Computed values

According to r2SCAN meta-GGA, As2Te2S (R-3m) (temperature: 600, doping: 20) has an n-type power factor along the best axis relative to the polycrystalline average of 1.16.